Simulation summary

At the PBEsol level, AlH3 (R-3c) shows a lowest zone-center optical phonon frequency (negative if imaginary) of 287.2 cm-1, a relative permittivity ε_r (electronic contribution, averaged over directions) of 5.050, a long-wavelength index of refraction (isotropic average) of 2.247 and a refractive index difference n_e − n_o of 0.045.
According to PBEsol, KAlO2 (Pbca) (-1.6% biaxial strain in the (001) plane) has a lowest zone-center optical phonon frequency (negative if imaginary) of 28.98 cm-1, a relative permittivity ε_r (electronic contribution, averaged over directions) of 2.781 and a long-wavelength index of refraction (isotropic average) of 1.668. Experimentally, unstrained KAlO2 (Pbca) has a refractive index of 1.603 (at 589 nm).